Computed values

amorphous ternary oxide containing gallium and zinc in a mole ratio of 5 to 1, O atom (bonded to 3 Ga; to 3 Ga and 1 Zn without the defect; 2.51 Å from the defect) at an O vacancy holding one H (charge -1; as H on metal; the missing O was bonded to 3 Ga; nearest metals Ga at 1.3 Å, Ga at 2.0 Å, Ga at 2.4 Å, Ga at 3.0 Å and Ga at 3.5 Å)
functional: HSE06 on r2SCAN geometries
remark: such values missed their lab check; a learned potential made the glass; metals trap two of the electrons, and in HSE06 such forms are almost never as stable as charge +1
quadrupole coupling C_Q of ¹⁷O: 5.30 MHz

the aqueous cleavage of the Si-N bond of Si(NHSiH3)2(NH2)-NH2 (a cluster model of silicon nitride) by OH⁻, 3 further explicit waters, etchant at 1 mol/L, associative path
functional: ωB97M-V/C-PCM//B3LYP-D4
remark: this method missed its lab check; in ωB97M-V/SMD it lies below a neighboring minimum, so is no barrier from that side
Gibbs energy of the second transition state relative to the separated reactants (H transfer, 25 °C): 41.5 kJ/mol
Gibbs energy of the third transition state relative to the separated reactants (Si-N breaks, 25 °C): 14.1 kJ/mol